Simulation summary

HSE06, as a correction to r²SCAN+rVV10 run on KInSe2 (110) surface (I4/mcm, No. 140) (remark: about 2.3 eV more on a face of like energy) finished: HSE06 E_vac − E_VBM at the most stable surface = 4.06 eV, EA (HSE06) = 1.38 eV
r²SCAN run on MoCrC (P2_1/c, No. 14), NM calculation finished: E_form = 0.0 eV/atom